Computed values

| formula | space group | method | remark | result | lab value |
|---|---|---|---|---|---|
| Fe3PbSi2 | P-6m2 | PBEsol+SOC | - | net magnetization 0.76 μ_B/atom | - |
| ordered In0.75Ga0.25P0.25Sb0.75 | R3m | PET-MAD-S 1.6 (machine-learned potential) | - | formation energy -0.23 eV per atom | - |
| chalcopyrite CdGeP2 | I-42d | HSE06 hybrid DFT | - | formation energy -0.17 eV per atom | formation enthalpy -97.2 kJ/mol, or -0.252 eV/atom |
| 1T-PtSe2 | P-3m1 | DFT-LDA | doubtful: it relaxed to a cell whose proportions differ from the given one's by over 8% | lowest zone-center optical phonon frequency (negative if imaginary) 164.2 cm^-1 | - |
| CaYAuAg | F-43m | MACE-MPA-0 (machine-learned potential) | - | Hill shear modulus 25.00 GPa; E_VRH 64.93 GPa; elastic constant C11 85.49 GPa; elastic constant C12 37.76 GPa; elastic constant C44 25.79 GPa; ν_VRH 0.298 | - |
| Ti5MoAu2 | P-4m2 | mBEEF | - | V/N 16.0 Å³ per atom | - |
| Ba2AuAs | R-3m | PET-OMAD-S (machine-learned potential) | - | Hill shear modulus 11.63 GPa; E_VRH 30.15 GPa; total energy with respect to the Fm-3m structure 62.52 meV atom⁻¹; ν_VRH 0.296; vL (polycrystal) 2.524 km/s; isotropic aggregate VS 1.358 km/s | - |
| Hf3ZrSe8 | P2/m | vdW-DF3-opt1 | doubtful: the gap is so narrow that the bands may be crossed or inverted | calculated bandgap energy 0.04 eV | - |
| HfAu | P4/mmm | SCAN | - | V/N 18.4 Å³ per atom | - |
| KLiZrF6 | P312 | PET-MAD-S 1.6 (machine-learned potential) | - | Hill shear modulus 15.05 GPa; E_VRH 38.65 GPa; elastic constant C11 56.97 GPa; elastic constant C12 24.68 GPa; elastic constant C13 17.68 GPa; elastic constant C33 40.31 GPa | - |
| Pt2Al | Fm-3m | optB88-vdW | - | calculated bandgap energy 0.00 eV | - |
| AsPO2F6 | P-1 | r2SCAN+D3(BJ) | - | calculated direct band gap 5.828 eV | - |